Calculated properties

According to hybrid DFT (HSE06), the (101) surface of V8W in I4/mmm (8.5 Å film) has an electronic DOS in a window of about ±0.2 eV centered on the Fermi energy of 0.924 states/eV per atom.
At the DFT (LDA) level, a (11-20)-oriented CaYTeSe surface in R3m (thickness t = 4.2 Å) shows an electronic DOS in a window of about ±0.2 eV centered on the Fermi energy of 0.923 states/eV per atom.